Simulation summary

We ran r2SCAN+rVV10 on ZnMgTe2 [I-42d, tetragonal] and found that its net magnetic moment μ is 0.00 μB/atom. When rock-salt ScN (temperature: 300, bands: hse06, carriers: holes, doping: 19) is calculated with phonons at Γ and the response to a field (r2SCAN), the total (electronic + ionic) dielectric constant passed to AMSET is 50.0 and the effective polar-mode energy E_po is 81 meV. When Sn3Ge4Si [P-43m, cubic] is calculated with r2SCAN+rVV10, the net magnetic moment μ is 0.00 μB/atom. We ran r²SCAN on Be2NiCo [P4/mmm, tetragonal] (spin-orbit: if heavy) and found that its ρ(300 K) for 8 nm × 8 nm wire (r2SCAN, SOC-corrected where applicable) is 15.1 uOhm cm. We ran r²SCAN on the (001) surface of PbTi3O7 [P21/m] and found that its surface energy γ is 0.53 J m⁻². We ran r²SCAN on BSO4F [R3, rhombohedral] and found that its optical dielectric constant is 2.19, its lowest zone-center optical phonon frequency is 208 cm-1 and its maximum zone-center phonon frequency with LO-TO splitting is 1454 cm-1. We ran DD-r2SCANH with spin-orbit coupling on Mg5Sn3C2N10 [R-3m, rhombohedral] and found that its calculated energy band gap is 4.26 eV. When AsP7 [P1, triclinic] is calculated with HSE, the formation energy per atom is 0.08 eV atom⁻¹.